Calculated properties

## Al1 Pt1 Sc1 (space group P-62m)
r2SCAN results
density: 8.43 g/cm³
E_compound − E_competing phases: 37 meV per atom
cohesion energy: 5.63 eV atom⁻¹
DOS at EF: 0.73 per eV per atom

## Fe2 O1 S2 Sr1 (space group Pmmn)
r2SCAN results
density: 4.13 g/cm³
E_compound − E_competing phases: -7 meV per atom
cohesion energy: 4.79 eV atom⁻¹

## Fe2 Ge2 Ho1 (space group I4/mmm)
r2SCAN results
density: 8.51 g/cm³
E_compound − E_competing phases: -31 meV per atom
DOS at EF: 0.31 per eV per atom

## Al2 C1 S1 (space group I-42d)
optB86b-vdW results
density: 2.65 g/cm³
E_compound − E_competing phases: -27 meV per atom

## Zr6AlC4 (space group Cmcm)
r2SCAN results
density: 6.10 g/cm³
E_compound − E_competing phases: 25 meV per atom
cohesion energy: 7.05 eV atom⁻¹

## chalcopyrite CdSiP2
r2SCAN results
density: 3.97 g/cm³
E_compound − E_competing phases: -114 meV per atom
cohesion energy: 3.42 eV atom⁻¹
observed: density 3.97 g/cm³ (chalcopyrite, pycnometric)

## BaSrPb2O6 (space group Pmc21)
r2SCAN results
density: 7.97 g/cm³
E_compound − E_competing phases: 9 meV per atom
cohesion energy: 4.57 eV atom⁻¹

## Ga2 In1 Te3 (space group C2/m)
r2SCAN results
density: 5.17 g/cm³
E_compound − E_competing phases: 18 meV per atom
cohesion energy: 2.92 eV atom⁻¹

## Rb2Ca2Be3F12 (space group P213)
r2SCAN results
density: 2.91 g/cm³
E_compound − E_competing phases: 14 meV per atom
cohesion energy: 5.13 eV atom⁻¹

## Cu2 S2 Si1 Te2 Zn1 (space group Fmm2)
r2SCAN results
density: 5.09 g/cm³
E_compound − E_competing phases: 81 meV per atom
cohesion energy: 3.43 eV atom⁻¹

## CaCoSi2O6 (space group C2/c)
r2SCAN+U results
density: 3.75 g/cm³
E_compound − E_competing phases: -9 meV per atom

## Al1 Ga1 N2 (space group Pna21)
r2SCAN+rVV10 results
density: 4.78 g/cm³
E_compound − E_competing phases: 2 meV per atom
cohesion energy: 5.29 eV atom⁻¹